Simulation summary

| crystal | system | method | remark | electric quadrupole coupling constant C_Q of the O-17 nucleus [MHz] |
|---|---|---|---|---|
| InGaZnO4 with an amorphous structure | O atom (bonded to 1 In and 2 Ga; 3.39 Å from the defect) at interstitial H (charge -1; as a hydroxyl; nearest metals Ga at 2.2 Å, Ga at 2.5 Å, Ga at 2.7 Å, Zn at 2.8 Å and In at 3.0 Å) | HSE06 on r2SCAN geometries | such values missed their lab check; a learned potential made the glass; metals trap two of the electrons, and in HSE06 such forms are almost never as stable as charge +1; includes a lasting rearrangement of the glass | 5.11 |